First-principles data

1. Na-Ga co-doped wurtzite ZnO with 4.17% Na and 4.17% Ga on the cation sites, stress-free, one quasi-random Zn44Na2Ga2O48 cell, single domain: HSE06 hybrid DFT (remark: not checked against measurements) elastic constant C11 205 GPa, elastic constant C12 115 GPa, elastic constant C13 100 GPa, elastic constant C33 207 GPa, elastic constant C44 42 GPa
2. non-crystalline HfO$_2$ with 6.7 surface OH groups per square nanometer, reaction HfCl4 → HfCl3* + Cl* at a full inhibitor layer of (dimethylamino)trimethylsilane (bound by SiMe3(NMe2) + H* → SiC3H9* + C2H7N; 2.5 per nm²), less one molecule per cell,, 1.19 nm² cell: rev-vdW-DF2//r²SCAN+rVV10 (remark: not checked against measurements; in the adsorbed product the ligand only bridges to the surface; one patch of a glass that a learned potential made) reaction energy (from the separated reactants to the adsorbed products) -1.78 eV
3. reaction NH$_3$* + O* → NH$_2$* + OH* on Ru(0001) precovered with 5.9 O per nm², 1.02 nm² cell: harmonic transition-state theory on r²SCAN+rVV10//rev-vdW-DF2 (remark: the same calculation in rev-vdW-DF2 missed its lab check on clean surfaces' barriers) log10 of the forward rate constant in s⁻¹ (200 °C, per site at unit coverages) 0.2, log10 of the forward rate constant in s⁻¹ (300 °C, per site at unit coverages) 2.5, log10 of the forward rate constant in s⁻¹ (400 °C, per site at unit coverages) 4.1, log10 of the backward rate constant in s⁻¹ (300 °C, per site at unit coverages) 10.5
4. 2H-AlN, boron–oxygen defect pair (B$_{\mathrm{Al}}$–O$_{\mathrm{N}}$), charge +1, Cs symmetry, local vibrational mode: the 2nd highest of 2: r2SCAN meta-GGA (remark: may lie within the host's longitudinal optical band) harmonic wavenumber 951 cm-1, harmonic wavenumber (¹⁰B in place of ¹¹B at the defect's B) 979 cm-1
5. the reaction Al(EtCp)Cl* → AlCl* + (EtCp)* on Al/Co-terminated CoAl(110): optB88-vdW//rev-vdW-DF2 (remark: this method puts whole depositions too far uphill) reaction energy (each species adsorbed separately) 0.06 eV
6. surface reaction CH$_3$N(CH$_2$)CH$_3$* → CH$_3$N(CH)CH$_3$* + H* on the Ni-terminated δ-Ni$_2$Si(100) surface (axes b < a < c): harmonic transition-state theory on optB88-vdW//rev-vdW-DF2 (remark: the same calculation in rev-vdW-DF2 missed its lab check on barriers) log10 of the forward rate constant in s⁻¹ (200 °C) 4.5, log10 of the forward rate constant in s⁻¹ (300 °C) 6.0, log10 of the forward rate constant in s⁻¹ (400 °C) 7.0, log10 of the backward rate constant in s⁻¹ (300 °C, per site at unit coverages) 7.8
7. amorphous In-Ga-Zn oxide (In:Ga:Zn = 2:2:1), O atom (bonded to 2 Ga and 1 Zn; 3.46 Å from the defect) at interstitial H (charge +1; as a hydroxyl; nearest metals Zn at 2.3 Å, In at 2.5 Å, Zn at 2.6 Å, In at 2.6 Å and In at 2.8 Å): r2SCAN meta-GGA (remark: not checked against measurements; a learned potential made the glass; without the cell's charged background, about 0.2 eV higher per unit of positive charge; with the core hole its sign may differ) initial-state O 1s binding-energy shift (relative to its element's mean in the defect-free film) -0.02 eV, initial-state O 1s binding-energy shift (relative to the same atom without the defect) 0.01 eV
8. Heusler LuPd2In [Fm-3m]: PBEsol + Boltzmann transport with electron-phonon scattering (remark: the same calculation in r2SCAN missed its lab check on Hall coefficients for a constant mean free path; the functionals disagree on the Hall coefficient's sign) ordinary weak-field Hall coefficient at 295 K (negative if electron-like) 0.223 ×10⁻¹⁰ m³/C, phonon-limited Hall mobility at 295 K 1.4 cm²/(V s)
9. GaInZnO$_4$ [R3m, rhombohedral], boron substituting for indium: DD-RSH-CAM (remark: the carriers may be the host's own; a charge may not be stable; a further charge may be stable) highest stable charge 2 e
10. cubic diamond (C), substitutional fluorine, net spin 1 μB at charge +2 and 0 μB at charge +1: HSE06 hybrid DFT (remark: may be a broken-symmetry spin state; such barriers missed their lab check, and real ones can be far lower) classical capture barrier from the configuration-coordinate curves (hole capture at charge +1) 0.02 eV, Marcus capture barrier (hole capture at charge +1) 0.00 eV
11. the reaction SiBr4* → SiBr3* + Br* on Si-terminated NbSi2(10-12): rev-vdW-DF2 Si-Br distance in the transition state (breaking bond) 2.38 Å, magnitude of the transition state's imaginary frequency (rigid slab) 70 cm-1, net Bader charge on the adsorbate in the transition state -0.24 e, zero-point correction to the forward barrier -0.02 eV
12. the reaction Si(CH3)(OC(CF3)(CHC(CF3)(O)))* → hfac* + SiCH3* on Cu(111), hfac: hexafluoroacetylacetonate: optB88-vdW//rev-vdW-DF2 (remark: not checked against measurements) reaction energy (each species adsorbed separately) 0.53 eV
13. H2O adsorbed on bare θ-TaN(0001), ending in Ta, coverage 1.12 per nm², intact: r²SCAN+rVV10 (remark: the surface is metastable, as it has a lower form; at best metastable, as a reacted form is lower in r2SCAN+rVV10) deformation energy of the surface 0.08 eV, deformation energy of the adsorbate 0.02 eV, interaction energy of the deformed adsorbate and surface -1.03 eV, nonlocal dispersion term of the adsorption energy -0.15 eV, zero-point energy change on adsorption 0.07 eV, highest harmonic wavenumber of the adsorbate 3720 cm-1
14. one N atom replacing one O atom in amorphous In-Zn oxide (In:Zn atomic ratio 5:1), at an O site originally bonded to Zn at 1.90 Å, In at 2.09 Å, In at 2.22 Å, Fermi level at the conduction band minimum, against ½N2 and ½O2: HISS (remark: a learned potential made the glass; not checked against measurements, and a related check on crystals missed; one site in one model) formation energy (charge +1) 5.11 eV, formation energy (charge -1) 4.76 eV
15. elementary step N$_2$H$_4$* + Cl* → NH$_2$NH* + HCl* on Mo(111): optB88-vdW//rev-vdW-DF2 (remark: the same calculation in rev-vdW-DF2 missed its lab check; freeing the products takes more than this barrier; a reactant or product has no intact minimum) activation barrier from the separately adsorbed reactants 1.34 eV
16. amorphous In-Ga-Zn oxide (In:Ga:Zn = 4:1:1), O atom (bonded to 2 In, 1 Ga and 1 Zn at 2.06 to 2.18 Å), defect-free, quenched sample 4: r2SCAN meta-GGA (remark: such values missed their lab check; a learned potential made the glass) quadrupole coupling C_Q of ¹⁷O -1.11 MHz, field-gradient asymmetry η 0.86
17. model SiOCH: methylated a-SiO$_2$, 2.8 Si-CH$_3$ nm⁻², 1.4 OH nm⁻², reaction OH* + PhSH → SPh* + H2O (PhSH = benzenethiol), 1.45 nm² cell: rev-vdW-DF2//r²SCAN+rVV10 (remark: r2SCAN+rVV10 missed its lab check on barriers; one patch of a glass that a learned potential made; the slab may have a lower form) activation barrier (from the adsorbed state) 1.75 eV, transition-state energy (relative to the separated reactants) 0.97 eV
18. the gas-phase dissociation WO2I2⁻ → WO2I⁻ + I: ωB97M-V//ωB97X-D3(BJ) (remark: not checked against measurements; includes a large, rough spin-orbit shift; spin-contaminated) dissociation energy at 0 K 3.05 eV
19. gaseous [(AlI3)2]⁺, doublet, rearranged, cation of: aluminium triiodide dimer: ωB97X-D3(BJ) Al-Al distance 3.201 Å, shortest Al-I distance 2.398 Å
20. single gas-phase pair of neutral Lu and Os atoms, lowest electronic state found, relative to the separate atoms: scalar-relativistic r²SCAN (remark: not checked against measurements; lacks spin-orbit coupling, which matters here) interaction energy (1.1 Å apart) 153.5 eV, interaction energy (1.2 Å apart) 91.22 eV, interaction energy (1.3 Å apart) 53.43 eV, interaction energy (1.4 Å apart) 30.26 eV, interaction energy (1.5 Å apart) 16.11 eV, interaction energy (1.6 Å apart) 7.610 eV
21. CO on P's site in free-standing monolayer phosphorene: dielectric-dependent range-separated hybrid r²SCAN (remark: such values missed their lab check) transition level above valence band (0/-1) 1.15 eV, transition level below conduction band (0/-1) 1.00 eV, transition level relative to the vacuum level (0/-1) -4.61 eV
22. hydroxylated α-Al$_2$O$_3$ (0001) facet with bridge-bonded OH at a surface concentration of 15.3/nm², C atom (in C2H5Zn; bonded to 2 H, C and Zn) of the adsorbed product of the step O-H* + ZnEt2 → O-ZnEt* + C2H6, coverage 0.73 per nm²: HSE06 ΔSCF on r²SCAN+rVV10 geometries (remark: not checked against measurements; the product may have lower forms) core-level C 1s binding-energy shift (relative to C bonded to 2 H, C and Zn in gaseous ZnEt2) -1.53 eV
23. gaseous Zr(CH2SiMe3)Cl3: PBE0-D3(BJ) Zr-C distance (centre to ligand) 2.150 Å, Zr-Cl distance (centre to ligand) 2.334 Å, intrinsic atomic orbital charge on the central Zr 1.31 e, Bader charge on the central Zr 2.31 e
24. decomposition of SiI$_3$CH$_3$* into CH$_3$* + SiI$_3$* on the Si-terminated (021) facet of TiSi$_2$ in the C49 structure (cell axes a < c < b): RPBE//rev-vdW-DF2 (remark: a lower path, on which other bonds change too, may exist; only an estimate, as no saddle converged; the reactant is unbound in this method, so this means little) activation barrier from the adsorbed reactant 1.04 eV